We ran DFT (r2SCAN) on Sc2InSbO6 [R3] (on the lattice of Sc2BiSbO6) and found that its elastic constant C33 is 79.16 GPa, its elastic constant C44 is 26.96 GPa, its isotropic Poisson ratio (VRH) is 0.139, its polycrystalline longitudinal elastic wave velocity vl is 4.293 km s⁻¹, its isotropic aggregate VS is 2.779 km s⁻¹ and its elastic Debye temperature θD is 372.2 K.
When MnNb₈ [I4/mmm, #139] is calculated with DFT-PBEsol, the elastic constant C33 is 280.5 GPa, the elastic constant C44 is 19.92 GPa, the isotropic Poisson ratio (VRH) is 0.421, the polycrystalline longitudinal elastic wave velocity vl is 5.139 km s⁻¹, the isotropic aggregate VS is 1.896 km s⁻¹ and the elastic Debye temperature θD is 250.8 K.
When CrNaSe₂ [P3̄m1, #164] is calculated with DFT (r2SCAN), the elastic constant C33 is 88.91 GPa, the elastic constant C44 is 27.72 GPa, the max. atomic spin moment ms is 3.084 μB, the M_orb for the most magnetic atomic species is 0.003 μB, the isotropic Poisson ratio (VRH) is 0.236 and the polycrystalline longitudinal elastic wave velocity vl is 4.613 km s⁻¹. In the lab, CrNaSe2 (R-3m) shows an ordered moment of 2.36 μB (for Cr, powder neutron diffraction).
We ran DFT (LDA) on In₂ZnGeN₄ [I4̄2m, #121] and found that its elastic constant C33 is 209.0 GPa, its elastic constant C44 is 100.4 GPa, its isotropic Poisson ratio (VRH) is 0.310, its polycrystalline longitudinal elastic wave velocity vl is 6.109 km s⁻¹, its isotropic aggregate VS is 3.203 km s⁻¹ and its elastic Debye temperature θD is 452.3 K.
When PtSc₆Se₂ [P6̄2m, #189] is calculated with DFT-PBEsol, the elastic constant C33 is 125.6 GPa, the elastic constant C44 is 61.81 GPa, the isotropic Poisson ratio (VRH) is 0.309, the polycrystalline longitudinal elastic wave velocity vl is 4.857 km s⁻¹, the isotropic aggregate VS is 2.555 km s⁻¹ and the elastic Debye temperature θD is 315.9 K.
When PdHgIn4 [P4/mmm] is calculated with DFT (r2SCAN), the elastic constant C33 is 69.49 GPa, the elastic constant C44 is 25.32 GPa, the isotropic Poisson ratio (VRH) is 0.340, the polycrystalline longitudinal elastic wave velocity vl is 3.129 km s⁻¹, the isotropic aggregate VS is 1.542 km s⁻¹ and the elastic Debye temperature θD is 178.0 K.
When Cu₂SrGeSb₂ [P3̄m1, #164] (at the lattice parameters of SrCu₂SnSb₂) is calculated with DFT (r2SCAN), the elastic constant C33 is 45.84 GPa, the elastic constant C44 is 15.26 GPa, the isotropic Poisson ratio (VRH) is 0.327, the polycrystalline longitudinal elastic wave velocity vl is 3.351 km s⁻¹, the isotropic aggregate VS is 1.698 km s⁻¹ and the elastic Debye temperature θD is 194.2 K.
We ran HSEsol+SOC on Tl₃ClBr₂ [P3̄m1, #164] and found that its elastic constant C33 is 25.34 GPa, its elastic constant C44 is 14.04 GPa, its isotropic Poisson ratio (VRH) is 0.349, its polycrystalline longitudinal elastic wave velocity vl is 2.184 km s⁻¹, its isotropic aggregate VS is 1.052 km s⁻¹ and its elastic Debye temperature θD is 108.4 K.
We ran r²SCAN+D3(BJ) on WSTe [P6₃mc, #186] and found that its elastic constant C33 is 61.98 GPa, its elastic constant C44 is 21.24 GPa and its isotropic Poisson ratio (VRH) is 0.195.
We ran DFT (r2SCAN) on CdSc₂CSn [P4/mmm, #123] and found that its elastic constant C33 is 172.2 GPa, its elastic constant C44 is 58.63 GPa, its isotropic Poisson ratio (VRH) is 0.230, its polycrystalline longitudinal elastic wave velocity vl is 5.591 km s⁻¹, its isotropic aggregate VS is 3.309 km s⁻¹ and its elastic Debye temperature θD is 410.2 K.
We ran DFT-PBEsol on Au₆PdMg [I4/mmm, #139] and found that its elastic constant C33 is 181.9 GPa, its elastic constant C44 is 36.54 GPa, its isotropic Poisson ratio (VRH) is 0.411, its polycrystalline longitudinal elastic wave velocity vl is 3.470 km s⁻¹, its isotropic aggregate VS is 1.348 km s⁻¹ and its elastic Debye temperature θD is 178.4 K.
When RhV₃Ta₂ [R3̄m, #166] is calculated with DFT (r2SCAN), the elastic constant C33 is 392.0 GPa, the elastic constant C44 is 83.01 GPa, the isotropic Poisson ratio (VRH) is 0.333, the polycrystalline longitudinal elastic wave velocity vl is 5.503 km s⁻¹, the isotropic aggregate VS is 2.755 km s⁻¹ and the elastic Debye temperature θD is 373.3 K.